At the r²SCAN level, Al₂ZnS₄ (No. 25) shows an energy of formation of -1.14 eV per atom.
According to r²SCAN, MgNaSbO₄ (No. 2) has an energy of formation of -2.08 eV per atom.
At the r²SCAN+rVV10 level, Zn₂Ru₄K₅As₆ (No. 139) shows an energy of formation of -0.49 eV per atom.
At the r²SCAN+D4 level, ThBi₂O₄Se (No. 123) shows an energy of formation of -2.24 eV per atom.
According to r²SCAN+rVV10, MgNaSb (No. 129) has an energy of formation of -0.64 eV per atom.
At the r²SCAN+rVV10 level, PaYO₄ (No. 141) shows an energy of formation of -4.08 eV per atom.
When FeNaO2 (R-3m) is measured, the formation enthalpy is -698 kJ/mol (trigonal, 298 K). According to r²SCAN+U, alpha-FeNaO₂ (No. 166) has an energy of formation of -1.80 eV per atom.
According to r²SCAN+rVV10, double perovskite ReBa₂LiO₆ (No. 225) has an energy of formation of -2.65 eV per atom.